DFT results

formula	space group	case	theory	calculated bandgap energy [eV]	lab value
rhombohedral Al₂InN₅Sc₂	R-3m	pressurized to 12 GPa	HSE06 hybrid DFT	1.93	-
rhombohedral AuBrCs₂	R-3m	same cell size and shape as Cs₂AuCl	B1WC	3.71	-
hexagonal AgAl₂Cu	P6₃mc	same cell size and shape as IrCuAl₂	TM	0.00	-
tetragonal AsO₅Ta	P4/nmm	-	HSE06 hybrid DFT	5.44	-
monoclinic Cl₄K₂NaRb	P2/m	-	HSE12s	6.30	-
orthorhombic Al₃AsBP₃	Pmm2	-	r2SCAN meta-GGA	1.08	-
NiAs-type MgTe	P6₃/mmc	-	DFT-LDA	0.73	MgTe (phase not stated): band gap = 3.5 eV (approximate value)
tetragonal CuGe₂LaNi	I-4m2	-	DFT (PBEsol)	0.00	-
8H-SZn	P6₃mc	-	HSE06 hybrid DFT	3.31	band gap = 3.83 eV (8H)
tetragonal CuGeP₂	I-42d	+2% (001) biaxial strain, out-of-plane dimension fixed	HSE06 hybrid DFT	0.00	-
rhombohedral MgSe₂Sr	R3m	-	HSE12s	3.08	-
rhombohedral Al₂As₃In₂P	R3m	-	HSE06 hybrid DFT	1.51	-